| Compound | System | Theory | Migration energy barrier for 3D percolation [eV] |
|---|---|---|---|
| zincblende GaAs | diffusion of interstitial Ar, net charge 0 | HSE | 1.07 |